With LAK, we obtain for MoIrNiZn (I-4m2) (on the lattice of TaIrNiZn) an average DOS within approximately ±0.2 eV of the Fermi level of 0.305 states/eV per atom, an average vF of 3.696 10⁵ m/s, a spin polarization near EF of 48.73 % and a largest on-site spin moment of 0.650 Bohr magnetons.

With DFT-HSE06, we obtain for VGe2 (I4/mmm) (+1.8% shear strain between [001] and [110]) an average DOS within approximately ±0.2 eV of the Fermi level of 0.327 states/eV per atom, an average vF of 6.344 10⁵ m/s, an E_strained − E_unstrained of 2.277 meV/atom and a shearing stress (τ) of 2.884 GPa.

With WC, we obtain for FeNi2Te4 (C2/m, no. 12) an average DOS within approximately ±0.2 eV of the Fermi level of 0.853 states/eV per atom.

With SCAN+rVV10, we obtain for YGaH6 (R-3m, no. 166) (+2% biaxial strain in the (0001) plane) an average DOS within approximately ±0.2 eV of the Fermi level of 0.069 states/eV per atom, an E_strained − E_unstrained of 3.226 meV/atom and an average in-plane stress (σxx + σyy)/2 (tensile > 0) of 3.525 GPa.

Calculations on Sc3PdNi2 (P4/mmm, no. 123) with rev-vdW-DF2 yield an average DOS within approximately ±0.2 eV of the Fermi level of 0.625 states/eV per atom.

Calculations on zeta′-Au5Sn (at 20 GPa) with OFR2 yield an average DOS within approximately ±0.2 eV of the Fermi level of 0.242 states/eV per atom.

Calculations on W3Rh5 (Amm2, no. 38) with DFT-PBEsol (remark: doubtful: the average over energy may be far from the value at the Fermi level itself, and can even change the other way) yield an average DOS within approximately ±0.2 eV of the Fermi level of 0.806 states/eV per atom.

Calculations on Zr3N2 (R-3m) with DFT-HSE06 yield an average DOS within approximately ±0.2 eV of the Fermi level of 0.295 states/eV per atom.

With rVV10, we obtain for ordered ReS1.5Se0.5 (Pm, no. 6) an average DOS within approximately ±0.2 eV of the Fermi level of 0.315 states/eV per atom.

Calculations on Hf4PtCo (P4/mmm, no. 123) with DFT-PBEsol yield an average DOS within approximately ±0.2 eV of the Fermi level of 0.750 states/eV per atom, a spin polarization near EF of -12.93 %, a G_VRH of 58.89 GPa, a polycrystalline Young's modulus (Hill) of 156.6 GPa, a C11 of 243.1 GPa and a C12 of 105.9 GPa.

Calculations on SrMgAgSn2 (I-4m2) (-3% uniaxial strain along [001]) with WC yield an average DOS within approximately ±0.2 eV of the Fermi level of 0.233 states/eV per atom.

With vdW-DF-cx, we obtain for Mg3Ca (Fm-3m, no. 225) (on the lattice of Mg3La) (remark: doubtful: the k-mesh, or the interpolation on it, may be too coarse) an average DOS within approximately ±0.2 eV of the Fermi level of 0.589 states/eV per atom and an average vF of 6.423 10⁵ m/s.

Calculations on Sr2IrPtN2 (Pmmm, no. 47) with DFT-HSE06 yield an average DOS within approximately ±0.2 eV of the Fermi level of 0.244 states/eV per atom.

Calculations on Mg2ScWS3O3 (P1, no. 1) with DFT-PBEsol (remark: doubtful: a missing or small moment may come from starting with too little spin, or none) yield an average DOS within approximately ±0.2 eV of the Fermi level of 0.318 states/eV per atom.

With DFT (LDA), we obtain for B2 VRu (+3% biaxial strain in the (110) plane) an average DOS within approximately ±0.2 eV of the Fermi level of 1.821 states/eV per atom and an average vF of 2.750 10⁵ m/s.

With DFT-PBEsol, we obtain for BaAgZn2 (R-3m, no. 166) an average DOS within approximately ±0.2 eV of the Fermi level of 0.664 states/eV per atom, an average vF of 5.175 10⁵ m/s, a G_VRH of 14.52 GPa, a polycrystalline Young's modulus (Hill) of 39.29 GPa, a C11 of 93.12 GPa and a C12 of 45.05 GPa.

Calculations on Hf2TiSe3Te3 (P3m1) (+1.5% uniaxial strain along [11-20]) with r2SCAN+D3(BJ)+SOC yield an average DOS within approximately ±0.2 eV of the Fermi level of 0.227 states/eV per atom.

With vdW-DF3-opt2, we obtain for Hf3S3SeTe2 (P31m, no. 157) (+3.38% shear strain between [11-20] and [0001]) an average DOS within approximately ±0.2 eV of the Fermi level of 0.108 states/eV per atom, an E_strained − E_unstrained of 0.905 meV/atom and a shearing stress (τ) of 0.329 GPa.

Calculations on PtLiAgSb (F-43m, no. 216) with DFT-PBEsol yield an average DOS within approximately ±0.2 eV of the Fermi level of 0.283 states/eV per atom, an average vF of 8.542 10⁵ m/s, a C11 of 109.0 GPa, a C12 of 112.7 GPa and a C44 of 43.56 GPa.

With HSE12s, we obtain for NbRuGe (P-6m2, no. 187) an average DOS within approximately ±0.2 eV of the Fermi level of 0.377 states/eV per atom and an average vF of 7.256 10⁵ m/s.

With AM05, we obtain for IrRu3 (Pmmm) an average DOS within approximately ±0.2 eV of the Fermi level of 0.924 states/eV per atom and an average vF of 5.845 10⁵ m/s.

Calculations on CaCdAgIn (F-43m, no. 216) with DFT-r2SCAN yield an average DOS within approximately ±0.2 eV of the Fermi level of 0.303 states/eV per atom and an average vF of 9.482 10⁵ m/s.

With BLYP, we obtain for K2TiRuO6 (Fm-3m, no. 225) an average DOS within approximately ±0.2 eV of the Fermi level of 0.502 states/eV per atom.

Calculations on SnCdSeTe (P4mm, no. 99) with HISS yield an average DOS within approximately ±0.2 eV of the Fermi level of 0.104 states/eV per atom.